cubic Si (Fd-3m), Cu interstitial at the 90° Shockley partial dislocation, Burgers vector 1/6⟨112⟩, line along ⟨110⟩, glide plane (111), core structure: glide set, with the single-period reconstruction, one defect per 15.4 Å of line
functional: HSE06 on r²SCAN geometries
remark: the same calculation in r2SCAN missed its lab check; the clean core has a lower form, which was corrected for
binding energy to the dislocation (positive if they attract, charge +1): 0.39 eV
binding energy to the dislocation (positive if they attract, charge 0): 0.76 eV
binding energy to the dislocation (positive if they attract, charge -1): 1.04 eV

SiC (P63mc), V on Si's site at the Si core of the basal 90° Shockley partial, 4H polytype, Burgers vector 1/3⟨1-100⟩, line along ⟨11-20⟩, glide plane (0001), core structure: glide set, with the double-period reconstruction, one defect per 12.3 Å of line
functional: HSE06 on r²SCAN geometries
remark: the same calculation in r2SCAN missed its lab check in Si
binding energy to the dislocation (positive if they attract, charge 0): 0.86 eV
binding energy to the dislocation (positive if they attract, charge +1): 0.42 eV
binding energy to the dislocation (positive if they attract, charge -1): 1.08 eV

cubic GaAs (F-43m), Cu_Ga at the As core of the 90° Shockley partial dislocation, Burgers vector 1/6⟨112⟩, line along ⟨110⟩, glide plane (111), core structure: glide set, with the double-period reconstruction, one defect per 16.0 Å of line
functional: HSE06 on r²SCAN geometries
remark: the same calculation in r2SCAN missed its lab check in Si; includes the potential of a charged line, which depends on the cell
binding energy to the dislocation (positive if they attract, charge -2): 1.18 eV